Computed values

## gallium mononitride, substitutional Pt impurity at the Ga site, charge 0, spin 3/2, about C3v symmetry, nucleus: Ga with 4 N at 1.93 to 1.95 Å, 3.2 Å from the atom with the most spin, mean of 3 alike
PBEsol on HSE06 geometries results
remark: the sign means little, as η is near 1
quadrupole coupling eQVzz/h of ⁶⁹Ga: 4.83 MHz